tetragonal CuScY in P4/nmm by PET-OMAD-S (machine-learned potential) (remark: without LO-TO splitting) → highest zone-center phonon 257 cm-1
ZnAu2Hf, (110)-oriented film, film thickness ~9 Å by HSE → density of states within about 0.2 eV of the Fermi level 0.410 states/eV per atom
tetragonal TlNaO2 in I41/amd by r2SCAN+rVV10 → computed band gap 1.02 eV
orthorhombic NiYGe in Pnma, point defect La(Y), substituted fraction x = 1/8 by GGA-PBEsol → density of states within about 0.4 eV of the Fermi level 0.601 states/eV per atom
orthorhombic ruthenium diboride in Pmmn, point defect Al(B), substituted fraction x = 1/16 by HSE → density of states within about 0.4 eV of the Fermi level 0.157 states/eV per atom
corundum-type Ti2O3 in R-3c, C substituting for O, 1 in 24 by HSE → substitution energy 5.57 eV
monoclinic Pt2IrS6 in C2/m, neutral point defect V(S) (next to 3 Pt), cell size N_atoms = 27 by HISS → density of states within about 0.4 eV of the Fermi level 0.219 states/eV per atom
tetragonal Mo4Nb in I4/m, point defect Zr(Nb), substituted fraction x = 1/5 by r2SCAN+rVV10 → density of states within about 0.4 eV of the Fermi level 0.516 states/eV per atom
monoclinic Al2Ge2O7 in P21/m, point defect Si(Ge) (site 1 of 2), substituted fraction x = 1/8 by DFT-LDA (remark: doubtful: it includes the strain energy of another functional's geometry) → substitution energy -3.11 eV
stibnite diantimony trisulfide in Pnma, 2D sheet, 2L by DFT-LDA → hole mass (harmonic mean over directions) 0.585 m_e
monoclinic Mg6SSe5(010) slab in C2/m, d_slab = 11.5 Å by HSE → computed band gap 2.15 eV
AgAu3Sn2S4Te2 in P1 by GGA-PBEsol (remark: doubtful: the cell and its end members may not have kept one structure) → energy of mixing from Ag2SnS2Te and Au2SnS2Te in the Cmc21 structure 10.93 meV/atom
corundum-type In2O3 in R-3c, Sr substituting for In, 1 in 16 by HSE (remark: doubtful: it includes the strain energy of another functional's geometry) → substitution energy 0.69 eV
FrCdCl3 in Pm-3m, neutral Cd vacancy, 40-atom cell by r²SCAN (remark: doubtful: the moment doesn't fit the electron count, so bands are partly filled on this k-mesh) → computed widest gap near the Fermi level 3.075 eV, computed gap between filled and empty levels 0.000 eV
trigonal NiPdFeMn in P3m1 by MACE-MPA-0 (machine-learned potential) → bulk modulus 115 GPa
tantalum(IV) selenide, neutral point defect Ta(Se) in a sheet, in the selenium-rich limit, using a cell of 36 atoms by GGA-PBEsol → formation energy 6.01 eV
tetragonal RuSc2Mg3 in P4/mmm, point defect Cd(Mg) (next to 12 Mg), substituted fraction x = 1/27 by SOGGA (remark: doubtful: it includes the strain energy of another functional's geometry) → substitution energy -0.26 eV
L12 CuAu3 by r2SCAN+D3(BJ)-ATM+SOC → density of states within about 0.4 eV of the Fermi level 0.295 states/eV per atom
AlCoCl6, neutral point defect V(Cl) in a sheet, cell size N_atoms = 32 by HISS (remark: doubtful: the cells may be in different spin or electronic states, so their differences needn't come from the stated change) → electron affinity 6.88 eV
trigonal InSc4YN6 in P-3m1, point defect P(N) (next to 3 Sc and 3 Y), substituted fraction x = 1/18 by HSE → computed widest gap near the Fermi level 0.933 eV, computed gap between filled and empty levels 0.933 eV
La6GeP2Te3 in P-1 by HSE → density of states within about 0.4 eV of the Fermi level 0.313 states/eV per atom
rhombohedral Ti2CGe in R-3m, neutral point defect C(i), cell size N_atoms = 28 by DFT-LDA → density of states within about 0.4 eV of the Fermi level 0.527 states/eV per atom
monoclinic Ti4La3CaO12 in Pm by GGA-PBEsol → density of states within about 0.4 eV of the Fermi level 0.391 states/eV per atom
orthorhombic PtRh2(100) slab in Pnma, d_slab = 5.4 Å by GGA-PBEsol → work function 5.03 eV
Ta4W3Mo4 in C2/m, (110) surface, 8.9 Å film by GGA-PBEsol → surface energy 3.29 J/m2
rhombohedral IrBa4O6 in R-3c, point defect K(Ba) (8-fold site), substituted fraction x = 1/16 by r2SCAN+rVV10 (remark: doubtful: it includes the strain energy of another functional's geometry) → substitution energy 2.58 eV
Ba3Ag2Zn4 in C2/m by r²SCAN → formation energy -0.24 eV/atom
orthorhombic Ni6Pt5Fe in Immm by r2SCAN+rVV10 → density of states within about 0.4 eV of the Fermi level 0.971 states/eV per atom, spin polarisation near the Fermi level -59.49 %, largest spin moment on one atom 3.332 μB
tetragonal Ga3Cr in P42/mnm, neutral point defect Ga(Cr), in the gallium-rich limit, using a cell of 32 atoms by r2SCAN+rVV10 → formation energy 1.78 eV
VTe2 in R3m by r2SCAN+rVV10 → density of states within about 0.2 eV of the Fermi level 0.230 states/eV per atom, mean Fermi velocity 1.882 10⁵ m/s, spin polarisation near the Fermi level 72.05 %, largest spin moment on one atom 1.247 μB
SnTeS4, Ta substituting for Sn in a sheet, 1 in 12 by HISS (remark: doubtful) → computed widest gap near the Fermi level 0.944 eV
rhombohedral BiCaBaBr in R-3m, neutral point defect Ca(Bi), 32-atom cell, chemical potentials of the pure elements by HSE (remark: doubtful: it includes the strain energy of another functional's geometry) → formation energy 5.51 eV